DFT results

At the transition-state theory with Eckart tunneling on CCSD(T)//ωB97X-D3(BJ) level, the gas-phase oxidative addition of HCl to CuI to form CuHClI (remark: the same calculation in ωB97M-V missed its lab check on rates; a large T1 diagnostic; needs a change of spin, so may be far slower; may be far slower at low pressure; a path in another spin may be far faster; its basis overbinds saddles with such heavy atoms, so the barrier is probably too low) shows a log10 of the triplet-channel high-pressure limiting rate coefficient in cm³ molecule⁻¹ s⁻¹ at 100 °C of -48.7, a log10 of the triplet-channel high-pressure limiting rate coefficient in cm³ molecule⁻¹ s⁻¹ at 200 °C of -40.7, a log10 of the triplet-channel high-pressure limiting rate coefficient in cm³ molecule⁻¹ s⁻¹ at 300 °C of -35.5 and a log10 of the triplet-channel high-pressure limiting rate coefficient in cm³ molecule⁻¹ s⁻¹ at 400 °C of -31.8. At the transition-state theory with Eckart tunneling on r2SCAN-D4//ωB97X-D3(BJ) level, the gas-phase protolysis Ir(acac)(cod) + HI → Ir(cod)I + Hacac (Hacac: acetylacetone (enol), acac: acetylacetonate, cod: 1,5-cyclooctadiene) (remark: the same calculation in ωB97M-V missed its lab check on rates) shows a decadic logarithm of the reaction rate constant in cm³ per molecule per second at 100 °C in the high-pressure limit of -16.4, a decadic logarithm of the reaction rate constant in cm³ per molecule per second at 200 °C in the high-pressure limit of -15.8, a decadic logarithm of the reaction rate constant in cm³ per molecule per second at 300 °C in the high-pressure limit of -15.4 and a decadic logarithm of the reaction rate constant in cm³ per molecule per second at 400 °C in the high-pressure limit of -15.1. According to transition-state theory with Eckart tunneling on PW6B95-D3(BJ)//ωB97X-D3(BJ), the gas-phase reaction MoH2Cp2 + Si(O)(OSiH3)2 → MoH(OSiH(OSiH3)2)Cp2 (second reactant: a molecular model of a silanone, which is an Si=O; surface modeled: silica) (remark: not checked against measurements; overstated, as the saddle lies below the reactants) has a decadic logarithm of the reaction rate constant in cm³ per molecule per second at 100 °C in the high-pressure limit of -10.6, a decadic logarithm of the reaction rate constant in cm³ per molecule per second at 200 °C in the high-pressure limit of -11.8, a decadic logarithm of the reaction rate constant in cm³ per molecule per second at 300 °C in the high-pressure limit of -12.5 and a decadic logarithm of the reaction rate constant in cm³ per molecule per second at 400 °C in the high-pressure limit of -13.0. At the transition-state theory with Eckart tunneling on ωB97M-V//ωB97X-D3(BJ) level, the gas-phase conversion of AlH(CH3)2 to Al(HCOO)(CH3)2 via protonolysis by HCOOH with release of H2 (remark: this method missed its lab check on rates; in ωB97M-V at 300 °C it's limited by collisions, so only an upper bound; part of the path wasn't followed, so the barrier may be higher; overstated, as the saddle lies below the reactants) shows a decadic logarithm of the reaction rate constant in cm³ per molecule per second at 100 °C in the high-pressure limit of -9.4, a decadic logarithm of the reaction rate constant in cm³ per molecule per second at 200 °C in the high-pressure limit of -9.3, a decadic logarithm of the reaction rate constant in cm³ per molecule per second at 300 °C in the high-pressure limit of -9.3 and a decadic logarithm of the reaction rate constant in cm³ per molecule per second at 400 °C in the high-pressure limit of -9.2. According to transition-state theory with Eckart tunneling on PW6B95-D3(BJ)//ωB97X-D3(BJ), the gas-phase addition MoO2Br2 + CH4 → Mo(CH3O)(OH)Br2 (remark: not checked against measurements; needs a change of spin, so may be far slower; may be far slower at low pressure; a path in another spin may be far faster) has a log10(k∞/cm³ molecule⁻¹ s⁻¹) at 100 °C on the singlet surface of -59.1, a log10(k∞/cm³ molecule⁻¹ s⁻¹) at 200 °C on the singlet surface of -49.4, a log10(k∞/cm³ molecule⁻¹ s⁻¹) at 300 °C on the singlet surface of -43.1 and a log10(k∞/cm³ molecule⁻¹ s⁻¹) at 400 °C on the singlet surface of -38.6. According to transition-state theory with Eckart tunneling on r2SCAN-D4//ωB97X-D3(BJ), the gas-phase oxidative addition IrCp(CO) + CH3OH → IrH(CH3O)Cp(CO) (remark: the same calculation in ωB97M-V missed its lab check on rates; needs a change of spin, so may be far slower; overstated, as the saddle lies below the reactants; may be far slower at low pressure; a path in another spin may be far faster; strong spin-orbit coupling is left out) has a log10(k∞/cm³ molecule⁻¹ s⁻¹) at 100 °C on the singlet surface of -9.5, a log10(k∞/cm³ molecule⁻¹ s⁻¹) at 200 °C on the singlet surface of -10.1, a log10(k∞/cm³ molecule⁻¹ s⁻¹) at 300 °C on the singlet surface of -10.9 and a log10(k∞/cm³ molecule⁻¹ s⁻¹) at 400 °C on the singlet surface of -11.5. According to transition-state theory with Eckart tunneling on PW6B95-D3(BJ)//ωB97X-D3(BJ), the gas-phase reaction HfCp2Cl2 + SiF(OH)(OSiH3)2 → Hf(OSiF(OSiH3)2)CpCl2 + CpH (second reactant: a molecular model of a silanol beside a fluoride; surface modeled: silica) (remark: not checked against measurements) has a decadic logarithm of the reaction rate constant in cm³ per molecule per second at 100 °C in the high-pressure limit of -23.8, a decadic logarithm of the reaction rate constant in cm³ per molecule per second at 200 °C in the high-pressure limit of -22.6, a decadic logarithm of the reaction rate constant in cm³ per molecule per second at 300 °C in the high-pressure limit of -21.7 and a decadic logarithm of the reaction rate constant in cm³ per molecule per second at 400 °C in the high-pressure limit of -21.1. According to transition-state theory with Eckart tunneling on PW6B95-D3(BJ)//ωB97X-D3(BJ), gas-phase ligand exchange between Co(CH2CHCH2)(CO)3 and Zn(C2H5)2 to form Co(C2H5)(CO)3 and Zn(CH2CHCH2)(C2H5) (remark: not checked against measurements) has a decadic logarithm of the reaction rate constant in cm³ per molecule per second at 100 °C in the high-pressure limit of -23.5, a decadic logarithm of the reaction rate constant in cm³ per molecule per second at 200 °C in the high-pressure limit of -21.9, a decadic logarithm of the reaction rate constant in cm³ per molecule per second at 300 °C in the high-pressure limit of -20.9 and a decadic logarithm of the reaction rate constant in cm³ per molecule per second at 400 °C in the high-pressure limit of -20.2. At the transition-state theory with Eckart tunneling on PBE0-D3(BJ)//ωB97X-D3(BJ) level, the gas-phase abstraction WCl6 + H → WCl5 + HCl (remark: not checked against measurements; a lower saddle may exist; strong spin-orbit coupling is left out) shows a decadic logarithm of the reaction rate constant in cm³ per molecule per second at 100 °C in the high-pressure limit of -9.4, a decadic logarithm of the reaction rate constant in cm³ per molecule per second at 200 °C in the high-pressure limit of -9.3, a decadic logarithm of the reaction rate constant in cm³ per molecule per second at 300 °C in the high-pressure limit of -9.3 and a decadic logarithm of the reaction rate constant in cm³ per molecule per second at 400 °C in the high-pressure limit of -9.3. At the transition-state theory with Eckart tunneling on ωB97M-V//ωB97X-D3(BJ) level, the gas-phase abstraction Ti(N(CH3)2)4 + CH3 → Ti(CH3NCH2)(N(CH3)2)3 + CH4 (remark: not checked against measurements) shows a decadic logarithm of the reaction rate constant in cm³ per molecule per second at 100 °C in the high-pressure limit of -16.9, a decadic logarithm of the reaction rate constant in cm³ per molecule per second at 200 °C in the high-pressure limit of -16.1, a decadic logarithm of the reaction rate constant in cm³ per molecule per second at 300 °C in the high-pressure limit of -15.5 and a decadic logarithm of the reaction rate constant in cm³ per molecule per second at 400 °C in the high-pressure limit of -15.0. At the transition-state theory with Eckart tunneling on r2SCAN-D4//ωB97X-D3(BJ) level, the gas-phase oxidative addition Ru(C2H5)Cp(CO) + SiH4 → RuH(C2H5)(SiH3)Cp(CO) (remark: the same calculation in ωB97M-V missed its lab check on rates; part of the path wasn't followed, so the barrier may be higher; may be far slower at low pressure) shows a decadic logarithm of the reaction rate constant in cm³ per molecule per second at 100 °C in the high-pressure limit of -19.1, a decadic logarithm of the reaction rate constant in cm³ per molecule per second at 200 °C in the high-pressure limit of -17.6, a decadic logarithm of the reaction rate constant in cm³ per molecule per second at 300 °C in the high-pressure limit of -16.6 and a decadic logarithm of the reaction rate constant in cm³ per molecule per second at 400 °C in the high-pressure limit of -15.9. At the transition-state theory with Eckart tunneling on ωB97M-V//ωB97X-D3(BJ) level, the gas-phase protolysis SiH(CH3)3 + N2H4 → SiH(CH3)2(NHNH2) + CH4 (remark: this method missed its lab check on rates) shows a decadic logarithm of the reaction rate constant in cm³ per molecule per second at 100 °C in the high-pressure limit of -40.8, a decadic logarithm of the reaction rate constant in cm³ per molecule per second at 200 °C in the high-pressure limit of -35.2, a decadic logarithm of the reaction rate constant in cm³ per molecule per second at 300 °C in the high-pressure limit of -31.4 and a decadic logarithm of the reaction rate constant in cm³ per molecule per second at 400 °C in the high-pressure limit of -28.8. According to transition-state theory with Eckart tunneling on ωB97M-V//ωB97X-D3(BJ), the gas-phase reaction Si(CH3)3(N(CH3)2) + Si(NH2)(OSiH3)3 → Si(CH3)3(NH2) + Si(OSiH3)3(N(CH3)2) (second reactant: a molecular model of an amino group on oxide; surface modeled: silicon oxynitride) (remark: not checked against measurements; part of the path wasn't followed, so the barrier may be higher) has a decadic logarithm of the reaction rate constant in cm³ per molecule per second at 100 °C in the high-pressure limit of -31.7, a decadic logarithm of the reaction rate constant in cm³ per molecule per second at 200 °C in the high-pressure limit of -29.1, a decadic logarithm of the reaction rate constant in cm³ per molecule per second at 300 °C in the high-pressure limit of -27.4 and a decadic logarithm of the reaction rate constant in cm³ per molecule per second at 400 °C in the high-pressure limit of -26.1. At the transition-state theory with Eckart tunneling on r2SCAN-D4//ωB97X-D3(BJ) level, the gas-phase ligand exchange Cu(Me-amd) + AlH3 → CuH + AlH2(Me-amd) (Me-amd: N,N'-dimethylacetamidinate) (remark: not checked against measurements; in ωB97M-V at 300 °C it's limited by collisions, so only an upper bound; overstated, as the saddle lies below the reactants; the pair may be trapped as a complex) shows a decadic logarithm of the reaction rate constant in cm³ per molecule per second at 100 °C in the high-pressure limit of -9.4, a decadic logarithm of the reaction rate constant in cm³ per molecule per second at 200 °C in the high-pressure limit of -9.3, a decadic logarithm of the reaction rate constant in cm³ per molecule per second at 300 °C in the high-pressure limit of -9.3 and a decadic logarithm of the reaction rate constant in cm³ per molecule per second at 400 °C in the high-pressure limit of -9.2. According to transition-state theory with Eckart tunneling on r2SCAN-D4//ωB97X-D3(BJ), the gas-phase ligand exchange MoO2Cl2 + SiH2Cl2 → MoH(O)2Cl + SiHCl3 (remark: not checked against measurements) has a decadic logarithm of the reaction rate constant in cm³ per molecule per second at 100 °C in the high-pressure limit of -29.0, a decadic logarithm of the reaction rate constant in cm³ per molecule per second at 200 °C in the high-pressure limit of -26.1, a decadic logarithm of the reaction rate constant in cm³ per molecule per second at 300 °C in the high-pressure limit of -24.1 and a decadic logarithm of the reaction rate constant in cm³ per molecule per second at 400 °C in the high-pressure limit of -22.8. At the transition-state theory with Eckart tunneling on CCSD(T)//ωB97X-D3(BJ) level, the formation of Mo(SiH3)(OH)Cl3 from MoOCl3 and SiH4 via gas-phase addition (remark: not checked against measurements; may be far slower at low pressure; its basis overbinds saddles with such heavy atoms, so the barrier is probably too low) shows a decadic logarithm of the reaction rate constant in cm³ per molecule per second at 100 °C in the high-pressure limit of -35.2, a decadic logarithm of the reaction rate constant in cm³ per molecule per second at 200 °C in the high-pressure limit of -30.8, a decadic logarithm of the reaction rate constant in cm³ per molecule per second at 300 °C in the high-pressure limit of -27.9 and a decadic logarithm of the reaction rate constant in cm³ per molecule per second at 400 °C in the high-pressure limit of -25.7.